Calculated properties

Task: estimate the DFT (r2SCAN) result for Pt5Zn2Ga (Pbam).
Answer: average Bader volume per Pt atom 17.4 Å^3, average Bader volume per Zn atom 9.8 Å^3 and average Bader volume per Ga atom 10.1 Å^3

Task: estimate the r2SCAN+rVV10 result for C8H8CaO8 (P-1).
Answer: average Bader volume per Ca atom 11.7 Å^3, average Bader volume per H atom 2.8 Å^3, average Bader volume per C atom 8.5 Å^3 and average Bader volume per O atom 15.9 Å^3

Task: estimate the DFT (r2SCAN) result for TiW (Cmmm).
Answer: average Bader volume per Ti atom 10.8 Å^3 and average Bader volume per W atom 21.3 Å^3

Task: estimate the DFT (r2SCAN) result for ScHfZn4 (Pmmm).
Answer: average Bader volume per Sc atom 11.8 Å^3, average Bader volume per Hf atom 15.9 Å^3 and average Bader volume per Zn atom 18.2 Å^3

Q: What does r2SCAN+rVV10 give for TlSrTaS4 (P21/m)?
A: The average Bader volume per Tl atom is 31.2 Å^3, the average Bader volume per Sr atom is 19.2 Å^3, the average Bader volume per Ta atom is 14.1 Å^3 and the average Bader volume per S atom is 33.0 Å^3.

Q: What does r2SCAN+rVV10 give for Ca3Sb2Te2S4 (R-3m)?
A: The average Bader volume per Ca atom is 13.4 Å^3, the average Bader volume per Sb atom is 23.3 Å^3, the average Bader volume per Te atom is 38.5 Å^3 and the average Bader volume per S atom is 31.2 Å^3.

Task: estimate the r2SCAN+U result for FrTiVF6 (Imma).
Answer: average Bader volume per Fr atom 42.2 Å^3, average Bader volume per Ti atom 8.1 Å^3, average Bader volume per V atom 10.2 Å^3 and average Bader volume per F atom 15.0 Å^3

Q: What does DFT (r2SCAN) give for CoNi2 (C2/m)?
A: The average Bader volume per Co atom is 10.4 Å^3 and the average Bader volume per Ni atom is 10.9 Å^3.

Task: estimate the DFT (r2SCAN) result for Ca10Si3O12(SO4)3F2 (P-6).
Answer: average Bader volume per Ca atom 11.9 Å^3, average Bader volume per Si atom 2.8 Å^3, average Bader volume per S atom 3.4 Å^3, average Bader volume per O atom 14.9 Å^3 and average Bader volume per F atom 17.3 Å^3

Task: estimate the DFT (r2SCAN) result for MgIn2GeO6 (R3).
Answer: average Bader volume per Mg atom 4.7 Å^3, average Bader volume per In atom 11.9 Å^3, average Bader volume per Ge atom 6.2 Å^3 and average Bader volume per O atom 12.6 Å^3

Task: estimate the DFT (r2SCAN) result for Sr2CuAu3Sn4 (P-4m2).
Answer: average Bader volume per Sr atom 20.2 Å^3, average Bader volume per Cu atom 18.5 Å^3, average Bader volume per Au atom 28.6 Å^3 and average Bader volume per Sn atom 25.0 Å^3

Task: estimate the DFT (r2SCAN) result for CaAuIn6 (P4/mmm).
Answer: average Bader volume per Ca atom 17.8 Å^3, average Bader volume per Au atom 26.3 Å^3 and average Bader volume per In atom 27.7 Å^3